r²SCAN+rVV10 run on rock-salt GaN with 18.8% of the cations replaced by Mg and 6.25% of the N atoms removed for charge neutrality, 0 GPa, Ga39Mg9N45 quasirandom supercell, single configuration (remark: this method missed its lab check) finished: energy above the wurtzite phase = 440.1 meV per formula unit
PBEsol run on sphalerite-type GaN with Sr and Hf occupying 4.17% and 4.17% of the cation sublattice, respectively, 0 GPa, Ga44Sr2Hf2N48 quasirandom supercell, single configuration (remark: not checked against measurements) finished: energy above the wurtzite phase = 33.6 meV per formula unit
LDA run on Li/Ti co-substituted GaN in the layered hexagonal phase, kept flat, with cation-site fractions of 2.08% and 4.17%, respectively, 0 GPa, Ga45Ti2LiN48 quasirandom supercell, single configuration (remark: not checked against measurements) finished: energy above the wurtzite phase = 412.0 meV per formula unit
PBEsol run on rock salt GaN with Zn on 12.5% of the cation sites and Ge on 12.5% of the cation sites, stress-free, one quasi-random Ga36Zn6Ge6N48 cell (remark: the same calculation in r2SCAN+rVV10 missed its lab check) finished: energy above the wurtzite phase = 777.7 meV per formula unit
r²SCAN run on vacancy-compensated Hf-doped rocksalt ZnO (Hf on 2.08% and vacancies on 2.08% of all cation sites), 0 GPa, Zn46HfO48 quasirandom supercell, single configuration (remark: the same calculation in r2SCAN+rVV10 missed its lab check) finished: energy above the wurtzite phase = 164.5 meV per formula unit
HSE06 on r²SCAN+rVV10 geometries run on zinc-blende Al0.75Sc0.25N co-doped with 8.33% Si on the cation sublattice and 8.33% C on the anion sublattice, 0 GPa, Al32Sc12Si4C4N44 quasirandom supercell, single configuration (remark: not checked against measurements) finished: energy above the wurtzite phase = 107.2 meV per formula unit
PBEsol run on Li/Si co-substituted AlN in the layered hexagonal phase, kept flat, with cation-site fractions of 2.08% and 4.17%, respectively, 0 GPa, Al45Si2LiN48 quasirandom supercell, single configuration (remark: not checked against measurements) finished: energy above the wurtzite phase = 182.9 meV per formula unit
HSE06 on r²SCAN+rVV10 geometries run on zinc blende GaN with Mg on 12.5% of the cation sites and Mo on 4.17% of the cation sites, stress-free, one quasi-random Ga40Mg6Mo2N48 cell (remark: not checked against measurements) finished: energy above the wurtzite phase = 22.6 meV per formula unit
LDA run on Mg/Hf co-doped rocksalt AlN with 12.5% Mg and 12.5% Hf on the cation sites, 0 GPa, Al36Mg6Hf6N48 quasirandom supercell, single configuration (remark: the same calculation in r2SCAN+rVV10 missed its lab check) finished: energy above the wurtzite phase = 120.4 meV per formula unit
PBEsol run on zinc-blende Al0.75Sc0.25N co-doped with 4.17% Si on the cation sublattice and 4.17% C on the anion sublattice, 0 GPa, Al34Sc12Si2C2N46 quasirandom supercell, single configuration (remark: not checked against measurements) finished: energy above the wurtzite phase = 88.9 meV per formula unit
HSE06 on r²SCAN+rVV10 geometries run on rock salt Zn0.67Mg0.33O with S on 4.17% of the anion sites, 0 GPa, Zn32Mg16O46S2 quasirandom supercell, single configuration (remark: the same calculation in r2SCAN+rVV10 missed its lab check) finished: energy above the wurtzite phase = 161.4 meV per formula unit
PBEsol run on rock salt Al0.75Sc0.25N with Be on 8.33% of the cation sites and O on 8.33% of the anion sites, stress-free, one quasi-random Al32Sc12Be4N44O4 cell (remark: the same calculation in r2SCAN+rVV10 missed its lab check) finished: energy above the wurtzite phase = 86.2 meV per formula unit
PBEsol run on B/La co-substituted AlN in the layered hexagonal phase, kept flat, with cation-site fractions of 8.33% and 8.33%, respectively, 0 GPa, Al40B4La4N48 quasirandom supercell, single configuration (remark: not checked against measurements) finished: energy above the wurtzite phase = 259.2 meV per formula unit
PBEsol run on Na/Y co-doped rocksalt ZnO with 8.33% Na and 8.33% Y on the cation sites, 0 GPa, Zn40Na4Y4O48 quasirandom supercell, single configuration (remark: the same calculation in r2SCAN+rVV10 missed its lab check) finished: energy above the wurtzite phase = 109.2 meV per formula unit
LDA run on vacancy-compensated Zr-doped rocksalt Zn0.67Mg0.33O (Zr on 4.17% and vacancies on 4.17% of all cation sites), 0 GPa, Zn28Mg16Zr2O48 quasirandom supercell, single configuration (remark: the same calculation in r2SCAN+rVV10 missed its lab check) finished: energy above the wurtzite phase = -9.8 meV per formula unit
LDA run on sphalerite-type ZnO with Na and Y occupying 4.17% and 4.17% of the cation sublattice, respectively, 0 GPa, Zn44Na2Y2O48 quasirandom supercell, single configuration (remark: not checked against measurements) finished: energy above the wurtzite phase = 28.8 meV per formula unit